First-principles data

Q: What does r2SCAN meta-GGA give for CaSnO3 (Pnma)?
A: The total magnetic moment per atom is 0.00 Bohr magnetons per atom.

Q: What does r2SCAN+rVV10 give for SrSn₃Se₄ (Pm3̄m, No. 221)?
A: The total magnetic moment per atom is 0.00 Bohr magnetons per atom.